First-principles data

1. Mn-Ru-Co-Sn compound MnRuCoSn (F-43m), neutral Ru on the Co site, simulation box of 32 atoms: GGA-PBEsol avg. 1NN radial relaxation around the defect (+ outward, − inward) 0.041 Å, largest displacement magnitude among host-lattice atoms 0.046 Å
2. alpha-cristobalite germanium oxide (P41212), substitutional Cd on the Ge site, x_Cd = 12.5%: HSE calculated maximum bandgap in the neighbourhood of the Fermi energy 3.062 eV, calculated highest occupied to lowest unoccupied eigenvalue gap 1.070 eV, total spin moment per cell 2 μ_B, maximum site-projected spin moment 0.481 μ_B [observed: undoped GeO2 (amorphous): optical gap 5.6 eV (absorption edge, fused glass)]